DFT results

Q: What does PBEsol on r²SCAN geometries give for an extra Mo atom in amorphous SiO2 (charge +1, Fermi level at mid-gap, mean over cells' lowest sites) (remark: not checked against measurements; a learned potential made the glass; this method may prefer other sites)?
A: The solution energy (against bulk Mo) is 5.17 eV and the solution energy (against a free Mo atom) is -1.94 eV.

Task: estimate the RPBE on rescaled r²SCAN geometries result for a free-standing wire, 1.65 nm across and running along [10-10], of Os (P63/mmc) (72 atoms per repeat) (remark: this method missed its lab check on elements' work functions).
Answer: work function 4.75 eV

Task: estimate the LAK on r²SCAN geometries result for an O atom (bonded to 2 In, 1 Ga and 1 Zn; 2.86 Å from the defect) at interstitial H (charge +1; as a hydroxyl; nearest metals In at 2.5 Å, In at 2.7 Å, Ga at 2.7 Å, Ga at 2.9 Å and In at 3.1 Å) in amorphous InGaZnO4 (remark: such values missed their lab check; a learned potential made the glass).
Answer: quadrupole coupling C_Q of ¹⁷O 2.40 MHz

Task: estimate the PBEsol result for the band of the Si-O stretch of OH bonded to Si (mixed with the motion of the slab's own bonds; bend of OH bonded to Si; the higher in wavenumber of 2 such; one mode per cell) at the reacting site after the step O-H* + SiPh(OMe)3 → O-SiPh(OMe)2* + MeOH on SiO2(101) (α-cristobalite, 4.9 single silanols/nm²) (1.6 nm² cell) (remark: the product may have lower forms).
Answer: mean length of the stretching bonds 1.612 Å

Q: What does PBEsol give for antipolar o-HfO2 (Pbca) with 6.25% Mg cation substitution compensated by 3.12% vacancies on the O sublattice (stress-free, one quasi-random Hf30Mg2O62 cell) (remark: not checked against measurements)?
A: The shortest edge of the pseudocubic cell is 4.996 Å, the middle edge of the pseudocubic cell is 5.059 Å and the longest edge of the pseudocubic cell is 5.193 Å.

Q: What does r²SCAN+rVV10 give for aniline adsorbed on bare Cu(111) (coverage 1.14 per nm², intact) (remark: this method missed its lab check)?
A: The adsorption energy (negative if bound) is -1.17 eV.

Q: What does r²SCAN+rVV10 give for the reaction HfCl4 → HfCl3* + Cl* on bare NiAl(110) slab (0.92 nm² cell) (remark: not checked against measurements)?
A: The reaction energy (from the separated reactants to the adsorbed products) is -1.28 eV.

Q: What does optB88-vdW//r²SCAN+rVV10 give for the reaction O-H* + HfCl4 → O-HfCl3* + HCl at a full inhibitor layer of aniline (bound by aniline + OH* → C6H6N* + H2O; 3.6 per nm²) on w-CoO(0001) with a bridging OH density of 5.7 × 10¹⁴ cm⁻² (Co native oxide model) (1.40 nm² cell) (remark: not checked against measurements; a higher saddle may lie on the way; from a constrained structure, not a true saddle; this method nearly closes the oxide's gap)?
A: The transition-state energy (relative to the separated reactants) is -1.56 eV, the activation barrier (from the adsorbed state) is 1.00 eV and the shift of the transition-state energy by the inhibitor (inhibited less uninhibited surface, each at its best site) is 0.71 eV.